DFT results

Within optB88-vdW//rev-vdW-DF2, AlH(CH3)2* + CuI* -> AlH(CH3)2I* + Cu* on Al/Cu-terminated η2 CuAl (001) (lattice parameters b < c < a) (remark: this method puts whole depositions too far uphill) is found to have a reaction energy at infinite separation of the adsorbed species of 0.37 eV.